Calculated properties

HSE06-D3(BJ)//r2SCAN+rVV10 gives the reaction GaCl3 → GaCl2* + Cl* at a full inhibitor layer of aniline (bound by aniline + OH* → C6H6N* + H2O; 4.2 per nm²), less one molecule per cell, on OH-terminated amorphous HfO$_2$ (6.7 OH nm⁻²) (in-plane cell area 1.19 nm²) (remark: not checked against measurements; in the adsorbed product the ligand only bridges to the surface; one patch of a glass that a learned potential made) an E(adsorbed products) − E(separated reactants) of -0.93 eV.